First-principles data

With rSCAN, we obtain for Hf$_{3}$S$_{5}$Te (space group P31m, #157) a CBM effective mass of 0.59 mₑ.
Calculations on Au$_{2}$CdSnS$_{4}$ (space group I$\bar{4}$2m, #121) with PET-OMAD-S (machine-learned potential) yield a V/N of 23.6 A^3/atom.
Calculations on Hg$_{2}$Zn$_{3}$Se$_{4}$Te (space group R3m, #160) (pressurized to 8 GPa) with BEEF-vdW yield a V/N of 24.8 A^3/atom.
With rVV10, we obtain for Ge$_{2}$SSe$_{3}$ (space group Cm, #8) (-2.4% (001) biaxial strain) (remark: without LO-TO splitting) a maximum zone-center phonon frequency (no LO-TO splitting) of 381 cm-1.